DFT results

Crystal; Space group; Theory; Remark; Result
tetragonal Al1 B1 Cu2 Se4; No. 82; vdW-DF3-opt1; doubtful: it includes the strain energy of another functional's geometry; E_f -0.35 eV/atom
CaLaNi; Cmcm; r²SCAN+rVV10; -; volume per atom 29.0 Å^3/atom
orthorhombic Ba2 Ge1 Pb1 Zn2; No. 38; SevenNet-l3i5 (machine-learned potential); -; highest Γ-point phonon frequency of the simulation cell 166.4 1/cm
tetragonal C1 La2 Rh1 Zn1; No. 123; GGA-PBEsol; -; "DOS within ~0.2 eV of EF 0.663 states/eV per atom; GH 37.58 GPa; Young's modulus (Voigt–Reuss–Hill average) 99.50 GPa; c11 161.3 GPa; c12 37.31 GPa; c13 45.32 GPa"